Computed values

| crystal | symmetry | case | theory | remark | total magnetization of the cell [μ_B] | maximum spin magnetic moment on a single atom [μ_B] |
|---|---|---|---|---|---|---|
| ordered In$_{1.5}$Al$_{0.5}$O$_{3}$ | R3 | neutral missing In atom (VIn) (site 2 of 3), 40-atom cell | LDA | - | 2.999 | 0.314 |
| ordered HgS$_{0.5}$Se$_{0.5}$ | P-4m2 | neutral Hg-on-S antisite defect (HgS), 32-atom cell | SCAN | doubtful | 0.250 | 0.015 |